Computed values

Formula & Space group & System & Theory & Result \\
\hline
CdP2 & Pna21 & Al substituting for P (site 2 of 2), 1 in 16 & r2SCAN & lattice constant a 10.01 Å; lattice constant b 5.433 Å; lattice constant c 5.207 Å; mean distance from the doped site to its 2 nearest neighbours 2.291 Å; change in volume per atom 0.673 % \\
Co2Zn2Ga & P4/mbm & - & PBEsol & lattice constant a 5.882 Å; lattice constant c 3.696 Å; density 8.269 g/cm³; mean distance to the nearest neighbour 2.367 Å; shortest distance between two atoms 2.271 Å \\